First-principles data

1. Ti8Ta (I4/mmm): r2SCAN formation energy per atom 0.08 eV per atom